crystal & symmetry & system & method & result \\
\hline
ilmenite-type ZnGeO3 & R-3 & neutral Ge interstitial, 40-atom cell, from the pure elements & PET-OMat-S (machine-learned potential) & formation energy 5.6 eV \\
Mo₂Ti & Fmmm, orthorhombic & - & PBE & mean atomic volume 16 Å^3/atom \\
Nb₅TiC₃N₃ & Cm, monoclinic & - & PBE & incompressibility 285 GPa \\
Li₄SSe & R3̄m, rhombohedral & - & PET-OMat-S (machine-learned potential) & E_f -1.3 eV atom⁻¹ \\